ordered AgIn0.5Ga0.5TeSe in C2, #5 by r²SCAN+rVV10 and r²SCAN -> C46 -0.1 GPa
Rb2Bi2(SeO3)3F2 in Cm, #8 by r²SCAN -> C44 29.8 GPa, C55 17.7 GPa, C66 8.2 GPa, C15 -2.8 GPa, C25 1.1 GPa, C35 10.5 GPa
MgHgSi2P4 in I-4 by r²SCAN -> C16 -1.8 GPa
InGa2Sb3 in Cc, #9 by r²SCAN+rVV10 and r²SCAN -> C46 -8.3 GPa
CuAlTeS in Cc, #9 by r²SCAN -> C46 -1.0 GPa
AuSiAs in C2, #5 by r²SCAN -> C44 69.3 GPa, C55 69.3 GPa, C66 24.8 GPa, C15 -28.3 GPa, C25 -5.9 GPa, C35 -53.6 GPa
ordered BeSnAs1.5P0.5 in C2, #5 by r²SCAN -> C44 61.0 GPa, C55 44.3 GPa, C66 60.2 GPa, C15 -11.4 GPa, C25 -1.2 GPa, C35 11.3 GPa
HfP2Se6 in R3 by r²SCAN+rVV10 and r²SCAN -> C15 2.6 GPa
Sr3SnSe4 in Pmm2, #25 by r²SCAN+rVV10 and r²SCAN -> C11 84.1 GPa, C12 14.2 GPa, C13 38.9 GPa, C22 112 GPa, C23 12.9 GPa, C33 76.0 GPa
CuFe5O8 in F-43m, #216 by PBEsol+U -> C11 238 GPa, C12 138 GPa, C44 71.3 GPa
NbIrSe4 in Cm by r²SCAN+rVV10 and r²SCAN -> C46 -14.7 GPa
MgSiAsP in Cc by r²SCAN -> C44 51.8 GPa, C55 51.9 GPa, C66 33.9 GPa, C15 -0.1 GPa, C25 -0.1 GPa, C35 -1.2 GPa